Computed values

Compound & Space group & Method & Remark & Result \\
\hline
Ti6ZnGa & Pm-3 & HSEsol & without LO-TO splitting & highest phonon wavenumber at q = 0 (without LO–TO splitting) 366 1/cm \\
LiAs3 & C2/m & r2SCAN & - & atomic volume 19.9 A^3/atom \\
In3AlP3Sb & Pmm2 & optB88-vdW & - & calculated smallest valence-to-conduction band gap at the same k-point 0.394 eV \\
MgCdZnSe3 & P1 & PBEsol & - & static dielectric constant ε_0 9.4 \\